PbCl4 (space group I-42m)
functional: sX-LDA
frequency of the lowest Γ-point optical mode (negative values denote imaginary frequencies): 58.05 cm-1